Computed values

With r2SCAN, we obtain for cubic Ca2AgSn (space group Fm-3m) a Bader volume averaged over Ca sites of 15.0 Å^3, a Bader volume averaged over Ag sites of 32.3 Å^3 and a Bader volume averaged over Sn sites of 43.7 Å^3. With r²SCAN+rVV10, we obtain for monoclinic mercury(I) perrhenate (space group P21/c) a Bader volume averaged over Hg sites of 23.0 Å^3, a Bader volume averaged over Re sites of 11.6 Å^3 and a Bader volume averaged over O sites of 15.9 Å^3.